According to r2SCAN, Zr₂AgAl (P4/mmm) has a near-Fermi-level density of states (DOS, window half-width ≈ 0.2 eV) of 0.804 states/eV per atom and a mean carrier speed at the Fermi energy of 3.606 10⁵ m/s.
According to PBEsol, Ti₆IrPd (I4/mmm) has a stiffness matrix element C33 of 197.3 GPa, a stiffness matrix element C44 of 93.36 GPa, a Poisson's ratio (Voigt–Reuss–Hill average) of 0.311, a longitudinal wave velocity of the polycrystalline aggregate of 5.590 km/s, a transverse elastic wave velocity in the polycrystal of 2.926 km/s and a Debye temperature (elastic) of 390.3 K.